Simulation summary

compound, case, theory, remark, result
reaction H2O + Si(OH)(OSiH3)2(NHSiH3) → SiH3(OH) + Si(OH)2(OSiH3)(NHSiH3) in aqueous solution, "non-ionized species at 1 mol·L⁻¹ in pure water, solvent not modeled explicitly", ωB97M-V/SMD//B3LYP-D4, checked against only a few measurements, Gibbs energy of reaction at 25 °C 4.2 kJ/mol; electronic energy of reaction 21.9 kJ/mol
aqueous transformation of the reactants HBr and Zn(OH)(OZn(OH)(H2O)2)(H2O)2 into the products ZnBr(OH)(H2O)2 and Zn(OH)2(H2O)2, "non-ionized species at 1 mol·L⁻¹ in pure water, solvent not modeled explicitly", PBE0-D3(BJ)/SMD//B3LYP-D4, checked against only a few measurements, Gibbs energy of reaction at 25 °C -64.2 kJ/mol
the aqueous reaction SiF(NHSiH3)3 + NH3 → SiH3(NH2) + SiF(NH2)(NHSiH3)2, "undissociated molecules at 1 mol/L in pure water, no explicit solvent", ωB97M-V/C-PCM//B3LYP-D4, checked against only a few measurements, Gibbs energy of reaction at 25 °C 8.8 kJ/mol
the aqueous reaction HF + Si(OH)3(OSiF2(OH)) → SiF2(OH)2 + SiF(OH)3, "undissociated molecules at 1 mol/L in pure water, no explicit solvent", DLPNO-CCSD(T)/CBS//B3LYP-D4 plus ωB97M-V/SMD solvation, checked against only a few measurements; the continuum hydrates HF too weakly, Gibbs energy of reaction at 25 °C -35.3 kJ/mol